First-principles data

RPBE//rev-vdW-DF2 predicts that the reaction Rh(C2H4)2(Cp)* → Rh(C2H4)2* + (Cp)* on Rh(211) precovered with 1.7 (Cp) per nm² (1.78 nm² cell) (remark: the saddle has no imaginary mode on a rigid slab; the search may have missed a lower arrangement of the layer; the saddle is mainly another motion than the bond's breaking; the top lies below the separated reactants or products) has a TS energy vs. gas-phase reactant of 0.71 eV. rev-vdW-DF2 predicts that the reaction MoHCp(CO)3* → MoH(CO)3* + (Cp)* on Mo(110) precovered with 11.4 O per nm² (1.75 nm² cell) (remark: this method missed its lab check on clean surfaces' barriers; the layer has a lower arrangement that the search missed; the barrier may be far too high, as the path may not begin at the reactant's lowest pose; the layer rearranges into a higher form than its reference, and a lower one may exist; DFT didn't follow the whole path) has a TS energy vs. gas-phase reactant of 1.31 eV. rev-vdW-DF2 predicts that the reaction HF* → F* + H* on Ru/Si-terminated CsCl-type RuSi(110) precovered with 10.3 F per nm² (0.97 nm² cell) (remark: this method missed its lab check on clean surfaces' barriers; the layer has a lower arrangement that the search missed; the barrier may be too high, as the path starts above the reactants' lowest state; the surface itself rearranges; counts from the reactant's rearranged layer; the top may be too high, as its layer is in a higher form than the reactant's; the search may have missed a lower arrangement of the layer; may include a further rebuilding of the surface; the layer is metastable; a lower path, on which other bonds change too, may exist) has a TS energy vs. gas-phase reactant of 1.25 eV. r2SCAN+rVV10//rev-vdW-DF2 gives the reaction SiI3OCH3* → CH3O* + SiI3* on Si-terminated HfSi(210) (axes b < c < a) (remark: the same calculation in rev-vdW-DF2 missed its lab check; the path may rise further; it probably has a faster way to split; only an estimate, as no saddle converged) a TS energy vs. gas-phase reactant of -2.39 eV. rev-vdW-DF2 gives the reaction Ni(CH2CHCH2)(Cp)* → Ni(CH2CHCH)(Cp)* + H* on Ni-terminated δ-Ni2Si(100) (axes b < a < c) precovered with 2.9 N(CH3)2 per nm² (1.05 nm² cell) (remark: this method missed its lab check on clean surfaces' barriers; the surface itself rearranges; the layer rearranges into a higher form than its reference, and a lower one may exist) a TS energy vs. gas-phase reactant of -0.64 eV. r2SCAN+rVV10//rev-vdW-DF2 gives the reaction Ru(acac)2(CO)₂* → Ru(acac)(CO)₂* + acac* on Ru(0001) precovered with 5.0 CH₃ per nm² (1.59 nm² cell, acac: acetylacetonate) (remark: the same calculation in rev-vdW-DF2 missed its lab check on clean surfaces' barriers; any barrier to entering the layer is left out) a TS energy vs. gas-phase reactant of -0.49 eV. RPBE//rev-vdW-DF2 predicts that the elementary step TaCl₅* → TaCl₄* + Cl* on the Al termination of Al₃Ta(110) at 4.3 nm⁻² I precoverage (1.4 nm² cell) (remark: any barrier to entering the layer is left out; the top lies below the separated reactants or products) has a TS energy vs. gas-phase reactant of 1.08 eV. optB88-vdW//rev-vdW-DF2 predicts that the elementary step SiH₃CH₃* → SiH₂CH₃* + H* on the Si termination of CoSi₂(111) at 9.9 nm⁻² Cl precoverage (1.12 nm² cell) (remark: the same calculation in rev-vdW-DF2 missed its lab check on clean surfaces' barriers; the layer has a lower arrangement that the search missed; the surface itself rearranges; the layer rearranges into a higher form than its reference, and a lower one may exist; may include a further rebuilding of the surface) has a TS energy vs. gas-phase reactant of 2.19 eV.